Computed values

crystal  symmetry  system  theory  remark  result
tetragonal HfZr4C5  No. 139  (1 1 0)-oriented surface, film thickness 4.7 Å  PBEsol  -  electronic DOS in a window of about ±0.2 eV centered on the Fermi energy 0.135 states/eV per atom
hexagonal V4AuSiC2  No. 187  -  rMS-RPBEl  -  electronic DOS in a window of about ±0.2 eV centered on the Fermi energy 0.655 states/eV per atom
TiNi2Sn  Fm-3m  (110) surface, 8.5 Å film  HSE06  doubtful  electronic DOS in a window of about ±0.2 eV centered on the Fermi energy 0.534 states/eV per atom
tetragonal Gd2Pd2In  No. 127  (1 0 0)-oriented surface, film thickness 3.8 Å  r²SCAN  doubtful  electronic DOS in a window of about ±0.2 eV centered on the Fermi energy 0.700 states/eV per atom
tetragonal Nb8In  No. 139  (1 0 0)-oriented surface, film thickness 9.8 Å  r²SCAN  -  electronic DOS in a window of about ±0.2 eV centered on the Fermi energy 1.125 states/eV per atom
Zr2NiZn3  -  (10-10) thin film, thickness t ≈ 9 Å (ordered-cell indices), Li substitution at the outermost Zn sites  HSE06  -  electronic DOS in a window of about ±0.2 eV centered on the Fermi energy 0.465 states/eV per atom; spin polarization ratio near the Fermi energy 2.14 %; highest spin magnetic moment among all atomic sites 0.784 μB
TiNiAl2  -  (001) thin film, thickness: approx. 12 Å, indexing: ordered cell  LDA  -  electronic DOS in a window of about ±0.2 eV centered on the Fermi energy 0.799 states/eV per atom
tetragonal Sc5Ru4Ga  No. 123  -  vdW-DF2  -  electronic DOS in a window of about ±0.2 eV centered on the Fermi energy 0.606 states/eV per atom
MoAs  P-6m2  (11-20) surface, 8.3 Å film  PBEsol  -  electronic DOS in a window of about ±0.2 eV centered on the Fermi energy 0.846 states/eV per atom
AgCu4Al2  I4/mmm  (100) surface, 6.0 Å film  HISS  doubtful: the cells may differ in a second way, such as a distortion that only some of them made, so their differences needn't come from the stated change  electronic DOS in a window of about ±0.2 eV centered on the Fermi energy 0.258 states/eV per atom
orthorhombic CaPdIn2  No. 63  (0 0 1)-oriented surface, film thickness 15.5 Å  HSE06  -  electronic DOS in a window of about ±0.2 eV centered on the Fermi energy 0.466 states/eV per atom
tetragonal SrMg4  No. 87  -  HSE06  -  electronic DOS in a window of about ±0.2 eV centered on the Fermi energy 0.402 states/eV per atom